First-principles data

compound	symmetry	functional	volume [Å³/atom]
K2HF	R-3m	r2SCAN+D4	20